First-principles data

PBEsol (partly with r2SCAN force constants) + T-matrix and Boltzmann transport run on 3C-carborundum, As atom occupying a Si lattice site (As_{Si}), charge +1, defect conc. 1E20 cm-3, w/o free-carrier scattering (remark: the same calculation in r2SCAN missed its lab check on dopants that give free carriers; the defect's scattering is probably a little low; may not be converged in the phonon mesh) finished: lattice thermal conductivity suppression (1 − κ_L/κ_L,0) at 300 K = 49 %, 300 K thermal resistivity rise due to defects = 2.0 m K/kW